{"formula": "gaseous TaMeCl", "case": "name: chloro(methyl)tantalum", "xc": "binary-encounter-Bethe (BEB) theory on G0W0 levels//ωB97X-D3(BJ)", "remark": "not checked against measurements; a ground state's spin is unsure", "total electron impact ionisation cross-section at 50 eV [Å²]": 13.0, "total electron impact ionisation cross-section at 70 eV [Å²]": 13.2, "total electron impact ionisation cross-section at 100 eV [Å²]": 12.4, "total electron impact ionisation cross-section at 200 eV [Å²]": 9.49, "total electron impact ionisation cross-section at 500 eV [Å²]": 5.41, "total electron impact ionisation cross-section at 1000 eV [Å²]": 3.24}
{"formula": "unsaturated bond on a Si atom bonded to three other Si atoms, close to the interface of SiO₂ on Si(001), model 3", "case": "0.8 Å into the Si from interface 2, total charge 0, reaction: Si• + H2O → Si-OH + H", "xc": "r2SCAN", "remark": "one path at one site in one model; the bonds that change differ from those named; the released atom ends up bonded, not free; an end point may not be fully relaxed; the path dips below its end; the products have a lower arrangement; not checked against measurements", "reverse activation energy [eV]": 0.82}
{"formula": "F- and NH-containing amorphous Si₃N₄ after atomic rearrangement", "case": "one impact of a neutral 25 eV Ne atom, impinging along the normal, aimed 0.1 Å from the highest Si, with the line 0.69 Å from an F atom 0.6 Å over the top and 0.10 Å from an Si atom 0.8 Å under the top, surface at 0 K, depths below the host's highest atom (above it negative)", "xc": "r2SCAN molecular dynamics", "remark": "one trajectory, not a mean; a learned potential made the glass", "projectile kinetic energy at 0.8 fs [eV]": 24.99, "projectile kinetic energy at 5 fs [eV]": 24.80, "projectile kinetic energy at 9.3 fs [eV]": 22.09, "projectile kinetic energy at 13.2 fs [eV]": 11.60, "projectile kinetic energy at 15.8 fs [eV]": 8.28, "projectile kinetic energy at 22.7 fs [eV]": 7.72}
{"formula": "amorphous Ga-Zn oxide (Ga:Zn = 1:1)", "case": "Ga atom (bonded to 4 O; 3.22 Å from the defect) at interstitial H (charge -1; as H on metal; nearest metals Zn at 1.6 Å, Zn at 2.0 Å, Zn at 3.2 Å, Ga at 3.2 Å and Zn at 3.5 Å)", "xc": "LAK on r2SCAN geometries", "remark": "such values missed their lab check; a learned potential made the glass; usually not the lowest form at this charge; the sign means little, as η is near 1", "⁷¹Ga quadrupolar coupling constant C_Q [MHz]": 17.4}
{"formula": "gaseous SbH2(OtBu)", "case": "name: (tert-butoxo)dihydridoantimony", "xc": "CCSD(T)//ωB97X-D3(BJ)", "remark": "not checked against measurements", "vertical ionization energy [eV]": 9.56, "EA (adiabatic) [eV]": 0.07, "negative-ion vertical detachment energy [eV]": 1.51}
{"formula": "α-quartz SiO2(0001) with 9.7 geminal silanols per nm²", "case": "etch step (*O)SiF3 + HF(g) + HF(g) → *OH + HF(g) + SiF4(g) (HF breaking the last Si-O back bond, with a second HF as the proton's relay; once the site has reacted with 1 HF), 1.44 nm² cell", "xc": "rev-vdW-DF2//r2SCAN+rVV10", "remark": "not checked against measurements", "ΔEco-ads of the two molecules prior to reaction (negative means binding) [eV]": -1.01}
{"formula": "monoclinic Ga₂O₃", "case": "O–Zr complex (Oᵢ–Zr_Ga), charge 0, spin 1/2, on the Ga site with 6 O at a mean 2.00 Å, about C1 symmetry, nucleus: Ga with 4 O at 1.83 to 1.89 Å, 2.38 Å from the atom with the most spin", "xc": "r2SCAN on HSE06 geometries", "remark": "this charge is never the stable one; the isotropic part lacks core polarization; in a test radical the isotropic part was over 25% off the all-electron value", "isotropic hf interaction constant a of ⁶⁹Ga [MHz]": -40.5, "⁶⁹Ga anisotropic hyperfine parameter b (A∥ = a + 2b) [MHz]": -1.08}
{"formula": "HfZrO4", "sg": "Pc", "case": "C on O's site next to Ta on Hf's site, polar orthorhombic phase, Hf and Zr in alternate (001) planes, charge -1, on the O site with 2 Hf at 2.12 to 2.24 Å and 2 Zr at 2.15 to 2.26 Å", "xc": "r2SCAN", "remark": "such values missed their lab check", "initial-state O 1s core-level shift ΔEB with respect to the perfect crystal for the atom at 2.2 Å from the defect centre [eV]": -0.10, "initial-state O 1s core-level shift (CLS) in binding energy vs. pristine bulk, mean over 2 atoms 2.3 Å from the defect centre [eV]": -0.02, "initial-state O 1s core-level shift ΔEB with respect to the perfect crystal for the atom at 2.5 Å from the defect centre [eV]": 0.11, "initial-state O 1s core-level shift ΔEB with respect to the perfect crystal for the atom at 2.7 Å from the defect centre [eV]": 0.02, "initial-state O 1s core-level shift ΔEB with respect to the perfect crystal for the atom at 3.0 Å from the defect centre [eV]": -0.26, "initial-state O 1s core-level shift ΔEB with respect to the perfect crystal for the atom at 3.2 Å from the defect centre [eV]": -0.27}